{"formula": "C3NH5Br", "sg": "P-1", "case": "sheet, 1 layer", "xc": "HISS", "theoretical smallest direct gap [eV]": 5.465}
{"formula": "Mo4SSe2Te5", "sg": "Cm", "xc": "r²SCANh+SOC", "theoretical widest gap near the Fermi level [eV]": 1.152, "theoretical gap between filled and empty levels [eV]": 1.152}
{"formula": "Ga3AlSeTe5", "sg": "Cm", "case": "As substituting for Te (site 2 of 5), 1 in 15", "xc": "LDA", "remark": "doubtful: it includes the strain energy of another functional's geometry", "substitution energy [eV]": 0.5}
{"formula": "MnPt5 intermetallic", "sg": "Cmmm", "xc": "PET-OMat-S (machine-learned potential)", "volume [Å³/atom]": 15}
{"formula": "SrPt4Ga2Al intermetallic", "sg": "R-3m", "case": "sodium dopant on a strontium site, 1 in 4", "xc": "mBEEF", "density of states within about 0.4 eV of the Fermi level [states/eV per atom]": 0.361}
{"formula": "NbRu3Co2Al4", "sg": "P4mm", "xc": "MACE-MPA-0 (machine-learned potential)", "bulk modulus [GPa]": 188}
{"formula": "MgHfBi intermetallic", "sg": "P4/nmm", "case": "(100) surface, 4.3 Å film", "xc": "LDA", "density of states within about 0.2 eV of the Fermi level [states/eV per atom]": 1.434}
{"formula": "La6P3As2Bi", "sg": "C2/m", "case": "neutral interstitial xenon, 36-atom cell, from the pure elements", "xc": "GAM", "remark": "doubtful: it includes the strain energy of another functional's geometry", "formation energy [eV]": 5.3}
{"formula": "Zr5TiN6", "sg": "P-3m1", "xc": "r²SCAN", "lattice constant a [Å]": 3.208, "lattice constant c [Å]": 15.66}
{"formula": "K2NaScF6", "case": "(100) film, about 12 Å thick, with Br for the outermost F", "xc": "HSE", "theoretical band gap [eV]": 5.2}
{"formula": "barium gold copper arsenide Ba2AuCuAs2", "sg": "P-6m2", "case": "nickel dopant on a copper site, 1 in 4", "xc": "HSE", "density of states within about 0.4 eV of the Fermi level [states/eV per atom]": 0.147}
{"formula": "YMoN3", "sg": "C2/c", "case": "(001) surface, 8.6 Å film", "xc": "r²SCAN", "ionization potential [eV]": 5.8}
{"formula": "NiCu5Al4 intermetallic", "sg": "P3m1", "case": "silicon dopant on an aluminum site (site 1 of 4), 6.25% Si", "xc": "GGA-PBEsol", "spin polarisation near the Fermi level [%]": -7.40, "largest spin moment on one atom [μB]": 0.173}
{"formula": "Rb2CaCl2I2", "sg": "I4/mmm", "case": "neutral Cl vacancy, 35-atom cell, from the pure elements", "xc": "r²SCAN", "formation energy [eV]": 4.8}
{"formula": "Zr3Ti3GaSb2", "sg": "P-62m", "case": "Bi substituting for Sb, 1 in 6", "xc": "r²SCAN", "lattice constant a [Å]": 7.266, "lattice constant c [Å]": 3.947, "mean distance from the doped site to its 9 nearest neighbours [Å]": 2.965, "change in volume per atom [%]": 0.678}
{"formula": "NbW3Mo2", "sg": "Imma", "case": "(110) surface, 8.1 Å film", "xc": "GGA-PBEsol", "density of states within about 0.2 eV of the Fermi level [states/eV per atom]": 0.786}